Simulation summary

tetragonal LaCu₂Si₂ in #139, uniaxial [110] strain of +3% / r2SCAN meta-GGA / length of lattice vector a: 4.199 Å / cell length c: 9.783 Å / mass density: 6.205 g cm⁻³ / average nearest-neighbor distance ⟨dNN⟩: 2.577 Å / d_min(La–first shell): 3.161 Å / distance from lanthanum to the furthest atom in its first coordination sphere: 3.254 Å; vs observed: unstrained LaCu2Si2 (ThCr2Si2 type, I4/mmm): a = 4.152, c = 9.932 Å (powder, 300 K, X-ray diffraction)